K2Bi8Se13 (C2/m)
functional: r2SCAN meta-GGA
magnetic moment per atom: 0.00 Bohr magnetons per atom

BaMg2Au3 (Cmcm), neutral Mg vacancy
functional: r2SCAN meta-GGA
change in net magnetic moment per vacancy: 0.00 μB

Pr₃NbO₄Cl₆ (P6₃/m)
functional: r2SCAN+rVV10
ΔEf: -3.04 eV/atom

Ba₂ZnWO₆ (Fm3̄m)
functional: HSE06 with spin-orbit coupling where it matters, at 300 K
HSE06 electron DOS mass: 3.50 m₀

β-GaSe, N substituting for Se (NSe)
functional: the study of a defect in DD-RSH-CAM (with r2SCAN+rVV10's lattice and size correction)
EA − E_VBM of the defect (DD-RSH-CAM): 0.58 eV
DD-RSH-CAM energy separation between the deepest defect level and the nearer of the VBM and CBM: 0.58 eV

SrBe₈Cd₇Si₁₆As₃₂ (I4̄), (1 0 0)-oriented surface
functional: r2SCAN meta-GGA
γ_surf: 1.39 J/m^2

MnPd5S (P4/mmm), (001) surface
functional: the study of adsorption in HSE06 (starting from r2SCAN+rVV10's structures)
HSE06 adsorption energy of CO: -1.40 eV

ReTeSe (F-43m)
functional: r2SCAN meta-GGA
shear modulus G: 49 GPa
E-modulus: 123 GPa

TaTc (Pm3̄m), (1 1 1)-oriented surface
functional: r2SCAN meta-GGA
γ_surf: 3.57 J/m^2

La₃PbSn₆ (Cmmm)
functional: r2SCAN meta-GGA
mass per unit volume: 7.60 g/cc
formation energy ΔEcp relative to the most competing phases: 2 meV per atom
cohesive energy: 4.08 eV/atom
density of states at the Fermi level: 0.38 per eV per atom

NaV₃O₇ (Pnma)
functional: HSE06 hybrid DFT
magnetic moment per atom: 0.00 Bohr magnetons per atom

LiCaSb (Pnma)
functional: HSE06 hybrid DFT
calculated smallest direct band-gap energy Eg,dir: 1.21 eV
calculated energy gap including spin-orbit interaction: 1.05 eV

Hf₃Se₅ (P31m)
functional: r2SCAN+D4
mass per unit volume: 6.97 g/cc
formation energy ΔEcp relative to the most competing phases: 260 meV per atom
density of states at the Fermi level: 0.46 per eV per atom

Tb6Ni2Ga (Immm), (011) surface, no spin
functional: r2SCAN meta-GGA
work function: 3.14 eV

Pd₆S (P4/mmm)
functional: r2SCAN meta-GGA
volume per atom: 15.2 Å^3/atom

Ag₂CdGeS₄ (Pna2₁)
functional: r2SCAN+rVV10
mass per unit volume: 4.84 g/cc
formation energy ΔEcp relative to the most competing phases: -12 meV per atom
cohesive energy: 3.44 eV/atom
measured: density 4.827 g/cm³ (orthorhombic, Pna2_1, X-ray density)